Computed values

compound, symmetry, system, method, remark, result
clean (-111) face of ZrO2 in the monoclinic phase, -, "surface Zr atom (bonded to 6 O, and to N of the adsorbate; 0.8 Å below the adsorbate-free surface's top heavy atom) beside intact adsorbed SiMe2(NMe2)2, surface concentration Γ = 0.75 nm⁻²", r²SCAN+rVV10, -, shortest bond length Zr-O 2.01 Å; longest bond length Zr-O 2.29 Å; bond length Zr-N (to the adsorbate) 2.54 Å
"aqueous conversion of [Al(C2H3O2)2(H2O)4]⁺ (octahedral, singlet, ligand bound by 2 carboxyl O) to [Al(C2H3O2)2(H2O)3]⁺ (octahedral, singlet, ligand bound by 3 carboxyl O)", -, "balanced by liquid water; ligand, in any protonation state: acetate", r²SCAN-D4/SMD//B3LYP-D4 with no outer waters, not checked against measurements, standard Gibbs energy change at 25 °C 12.2 kJ/mol
dissociative electron attachment to gas-phase WBr6 yielding Br⁻ and WBr5, -, -, r²SCAN-D4//ωB97X-D3(BJ), not checked against measurements, thermochemical threshold energy at 0 K -1.62 eV
the aqueous reaction Si(CH3)(OSiH3)3 + HCl → SiCl(CH3)(OSiH3)2 + SiH3(OH), -, "undissociated molecules at 1 mol/L in pure water, no explicit solvent", r²SCAN-D4/SMD//B3LYP-D4, checked against only a few measurements, Gibbs energy of reaction at 25 °C 8.6 kJ/mol
ZB InP, -, "substitutional germanium impurity at the indium site, 1E20 defects/cc, defect charge +1, free-carrier scattering off", HSE06 (partly with r²SCAN force constants) + T-matrix and Boltzmann transport, the same calculation in r2SCAN missed its lab check on dopants that give free carriers, lattice thermal conductivity at 300 K (with only the defect's mass change) 52.7 W/(m K)
amorphous Si3N4 with 4.3 NH2 and 4.3 NH per nm², -, "surface N atom (bonded to 3 H and Si; donating an H bond to F, donating 2 H bonds to N; 0.9 Å below the adsorbate-free surface's top heavy atom) beside reacted MoF6 (split into F5Mo (on N) and F (on Si)), coverage 0.86 per nm²", r²SCAN on r²SCAN+rVV10 geometries, "one small patch, and a learned potential made the glass; the surface is metastable, as it has a lower form; other products may be lower", "Bader charge of N (ground state) -1.53 e; Bader charge of N (with the core hole, counting its charge) -1.49 e"
bixbyite In2O3, "Ia-3, cubic", "substitutional yttrium impurity at the indium site, minimum-energy configuration at every charge state", HSE06, the supercell may bias an open shell's anisotropy; not checked against measurements, "slope of the formation energy with tensile biaxial strain in the (001) plane (charge +1, Fermi level at the valence band top, minimum over orientations) -101 meV/%; slope of the formation energy with tensile biaxial strain in the (001) plane (charge +1, Fermi level at the valence band top, maximum over orientations) -4 meV/%; slope of the formation energy with tensile strain under uniaxial stress along [110] (charge +1, Fermi level at the valence band top, minimum over orientations) -38 meV/%; slope of the formation energy with tensile strain under uniaxial stress along [110] (charge +1, Fermi level at the valence band top, maximum over orientations) 35 meV/%"
"the aqueous cleavage of the Si-Si bond of SiHF-Si on an edge of a ten-atom cage cut from silicon and capped with H, as on a (100) face (a cluster model of silicon) by HF", -, "3 further explicit waters, etchant at 1 mol/L, associative path", r²SCAN-D4/SMD//B3LYP-D4, "this method missed its lab check; in ωB97M-V/SMD it lies below a neighboring minimum, so is no barrier from that side", "Gibbs energy of the first transition state relative to the separated reactants (Si-F forms and H transfer, 25 °C) 30.4 kJ/mol; Gibbs energy of the third transition state relative to the separated reactants (H transfer, 25 °C) 54.3 kJ/mol"
clean (110) surface of tungsten in comparison with amorphous SiO2 bearing 4.1 OH per square nanometer, -, "initial uptake of HfCl4 after the inhibitor benzotriazole (100 Pa; a layer with a one-molecule gap in each cell wherever it stays), precursor gas at 10 Pa", transition-state theory on rev-vdW-DF2//r²SCAN+rVV10 (no better than guessing on published processes), "this method missed its lab check on sticking probabilities; first steps on ideal surfaces, not a film's selectivity; one patch of a glass that a learned potential made; the slab has a lower form; this approach missed its lab check on selectivity; uptake on SiO2 may be too low; uptake on W(110) may be too high", log10 of the uptake rate on W(110) over that on SiO2 (250 °C) 3.8; log10 of the uptake rate on W(110) over that on SiO2 (350 °C) 3.8
gas-phase dissociative electron attachment e⁻ + Si(OEt)4 → Si(OEt)3⁻ + OEt, -, -, r²SCAN-D4//ωB97X-D3(BJ), not checked against measurements; a structure keeps a stray imaginary mode, thermochemical threshold energy at 0 K 3.67 eV
SrHfO3 perovskite with 1 Sr on Hf sites and 1 oxygen vacancy per 8 f.u., -, "lowest-energy config. found, stress = 0, SG P1, pseudocubic a ≤ b ≤ c", PBEsol on r²SCAN+rVV10 geometries, not checked against measurements, mean Born effective charge of O along a -2.60 e; mean Born effective charge of O along b -2.64 e; mean Born effective charge of O along c -2.64 e
the aqueous cleavage of the Si-O bond of SiF3-OPO(OH)2 (a cluster model of phosphosilicate glass) by HF with H3O⁺, -, "3 further explicit waters, etchant at 1 mol/L, its parts already together, associative path", PBE0-D3(BJ)/SMD//B3LYP-D4, this method missed its lab check, Gibbs energy of the product complex relative to the separated reactants (25 °C) -15.3 kJ/mol
amorphous indium gallium zinc oxide with an atomic ratio of In:Ga:Zn = 4:1:1, -, "In atom (with a share of the trapped electrons; neighbours O at 2.13, 2.16, 2.18 and 2.23 Å; nearest metal Zn at 3.03 Å; 1.96 Å from the defect) at an O vacancy (charge 0; the missing O was bonded to 3 In and 1 Zn; nearest metals Zn at 1.9 Å, In at 2.0 Å, In at 2.1 Å, In at 2.3 Å and In at 3.7 Å)", r2SCAN, a learned potential made the glass; it may ionize in a larger cell, gain of s electrons in the atom's sphere (relative to the same atom without the defect) 0.11
6-atom Sb nanocluster on ML h-BN, -, "lowest-energy structure found, unreacted with the surface", PBEsol, the same calculation in r2SCAN+rVV10 missed its lab check, binding energy per atom against isolated adatoms (positive if bound) 2.56 eV; energy to detach one atom as an isolated adatom 3.16 eV; binding energy per atom against free atoms (positive if bound) 2.61 eV; energy to split into adsorbed clusters of 4 and 2 atoms 1.42 eV; energy to split into adsorbed clusters of 3 and 3 atoms 3.10 eV
cubic AlPt, "P213, cubic", platinum monovacancy, r²SCAN + defect scattering theory, "not checked against measurements; only the initial slope, as a whole at.% may add far less; spin-orbit coupling would change it", residual resistivity in the dilute limit 40.4 μΩ cm per at.%
gaseous AlMe(vinyl), -, name: methyl(vinyl)aluminium, ωB97M-V//ωB97X-D3(BJ), -, root-mean-square radius of the orbital emptied by vertical ionization 1.9 Å
α-cristobalite SiO2 (101) with silanol number αOH = 4.9 nm⁻² (single silanols), -, "F atom (in F4HOW; bonded to W; one of 4 alike) of the adsorbed product of the step O-WF5* + H2O → O-WF4(OH)* + HF (earlier: WF6 binds at O-H and loses F as HF), surface concentration Γ = 0.61 nm⁻²", HSE06 ΔSCF on r²SCAN+rVV10 geometries, "its lab check passed, but had no case like this; the product may have lower forms; less sure, as electrons probably drifted into a level that the hole pulls down", "core-level F 1s binding energy (from the vacuum level of the adsorbate-free surface, calibrated to one measured line) 691.37 eV"
amorphous indium gallium zinc oxide with an atomic ratio of In:Ga:Zn = 10:1:1, -, "O atom (neighbours In at 2.14 Å (which has 6 O), Zn at 2.15 Å (5 O), In at 2.17 Å (6 O), In at 2.18 Å (4 O); 2.97 Å from the defect) at an O vacancy holding one H (charge 0; as H on metal; the missing O was bonded to 4 In; nearest metals In at 1.9 Å, In at 2.3 Å, Zn at 2.6 Å, In at 2.8 Å and In at 2.9 Å)", HSE06 on r²SCAN geometries, a learned potential made the glass; it may ionize in a larger cell; this form is never the stable one in HSE06, net s spin on the atom (in its PAW sphere) 0.005 electrons; net p spin on the atom (in its PAW sphere) 0.059 electrons
"e + WOI → I + WO+ + 2e (dissociative ionization, gas phase)", -, -, ωB97M-V//ωB97X-D3(BJ), not checked against measurements, thermochemical threshold energy at 0 K 11.00 eV
monoclinic HfO2(-111) ALD starting surface with 2.3 terminal hydroxyls and 2.3 bridging hydroxyls (OH) per nm², -, "reaction O-H* + SiMe3(OMe) → O-SiMe3* + MeOH (first ligand exchange), in-plane supercell area 1.31 nm²", HSE06-D3(BJ)//r²SCAN+rVV10, r2SCAN+rVV10 missed its lab check on barriers; the barrier may be largely the molecule's release from another site; the saddle covers only part of the step, "activation barrier (from the adsorbed state) 0.86 eV; transition-state energy (relative to the separated reactants) -0.55 eV; reverse barrier (from the adsorbed products) 0.70 eV; overall barrier (largest rise from any state to a later one, desorption included) 1.26 eV"
third intermediate in the aqueous cleavage of the Ge-O bond of GeF3-OSiH3 (a cluster model of SiGe's oxide) by water, -, "3 further explicit waters, in pure water, associative path; at this point: adduct", ωB97M-V/SMD//B3LYP-D4, -, Ge-O Wiberg bond order (bond to the leaving group) 0.36; intrinsic atomic orbital charge on the central Ge 1.82 e; intrinsic atomic orbital charge on the leaving O -0.82 e
gas-phase reaction BF3 + H2O → BF2(OH) + HF, -, -, ωB97M-V//PBE0-D3(BJ), -, reaction enthalpy at 298 K 9.2 kJ/mol; Gibbs energy of reaction at 298 K and 1 bar 8 kJ/mol; Gibbs energy of reaction at 500 K and 1 bar 8 kJ/mol; Gibbs energy of reaction at 700 K and 1 bar 6 kJ/mol
polar orthorhombic (Pca21) ZrO2 with Ti on 12.5% of the cation sites, -, "stress-free, one quasi-random Zr28Ti4O64 cell", r²SCAN+rVV10, -, effective coordination number of Ti 5.8; mean bond length of Ti 2.004 Å; effective coordination number of Zr 6.7; mean bond length of Zr 2.139 Å; effective coordination number of O 3.3; mean bond length of O 2.118 Å
SiI4 on the Si-terminated (10-12) surface of TaSi2, -, -, detailed balance with unit sticking on optB88-vdW//rev-vdW-DF2, "the same calculation in rev-vdW-DF2 missed its lab check on binding energies; some starts fell apart, so it may be short-lived", log10 of the desorption rate constant in s⁻¹ (200 °C) 8.3; log10 of the desorption rate constant in s⁻¹ (300 °C) 9.7; log10 of the desorption rate constant in s⁻¹ (400 °C) 10.7